r²SCAN run on As2Pd8Pt (space group P-1), neutral missing Pd atom (next to 2 As), vs. pure elements, 33 atoms/cell finished: energy of formation = 0.94 eV
r²SCAN run on Ca2RhZn3 (space group R-3m), neutral Rh antisite on the Ca site, vs. pure elements, 24 atoms/cell finished: energy of formation = 0.26 eV
GGA-PBEsol run on Ga5InSe3Te3, neutral Te antisite on the Ga site (site 5 of 5) in a sheet, vs. pure elements, 36 atoms/cell (remark: doubtful) finished: energy of formation = 2.18 eV
PET-OMat-S (machine-learned potential) run on NNi3Pd (space group Cm), neutral missing Ni atom (site 2 of 4), vs. pure elements, 30 atoms/cell finished: energy of formation = 1.24 eV
GGA-PBEsol run on In5GaP3As3 (space group Cm), neutral Ga-on-P antisite (site 1 of 3), 36-atom cell, from the pure elements (remark: doubtful) finished: energy of formation = 1.95 eV
r²SCAN run on CuGe3V12 (space group Pmmm), neutral Cu antisite on the vanadium site (site 3 of 5), vs. pure elements, 32 atoms/cell finished: energy of formation = 0.58 eV
GGA-PBEsol run on BaGa9Ir2 (space group P6/mmm), neutral Ba antisite on the Ir site, vs. pure elements, 24 atoms/cell finished: energy of formation = 8.95 eV
r²SCAN run on O6OsSr2Ti (space group Fm-3m), neutral missing Sr atom, vs. pure elements, 40 atoms/cell (remark: doubtful) finished: energy of formation = 5.49 eV
GGA-PBEsol run on Al2As7GaIn4 (space group R3m), neutral missing In atom (site 3 of 4), vs. pure elements, 42 atoms/cell finished: energy of formation = 2.74 eV
r²SCAN run on Hg6Se3Te4Zn (space group Cm), neutral Se antisite on the Te site (site 2 of 4), vs. pure elements, 42 atoms/cell finished: energy of formation = -0.16 eV
HSE06 run on La3Pt7Ag2 (space group C2/m), neutral Pt vacancy (7-fold site), 36-atom cell, from the pure elements (remark: doubtful: it includes the strain energy of another functional's geometry) finished: energy of formation = 2.14 eV
BEEF-vdW run on Ac2MnNiO6 (space group C2/m), neutral Ni antisite on the Mn site, vs. pure elements, 40 atoms/cell (remark: doubtful: it includes the strain energy of another functional's geometry) finished: energy of formation = 3.31 eV
r²SCAN run on MoMn2B4 (space group Immm), neutral B vacancy (9-fold site), 35-atom cell, from the pure elements finished: energy of formation = 1.18 eV
GGA-PBEsol run on Fe5Co7Pt2 (space group C2/m), neutral Pt-on-Fe antisite (next to 8 Co), 28-atom cell, from the pure elements (remark: doubtful: it relaxed to a cell whose proportions differ from the given one's by over 8%) finished: energy of formation = 0.56 eV
LDA run on HfO4Sn (space group Cmmm), neutral interstitial H, vs. pure elements, 48 atoms/cell (remark: doubtful: it includes the strain energy of another functional's geometry) finished: energy of formation = 0.76 eV
MACE-MPA-0 (machine-learned potential) run on AgInTe2 (space group P-4m2), neutral missing Ag atom, vs. pure elements, 32 atoms/cell finished: energy of formation = 0.32 eV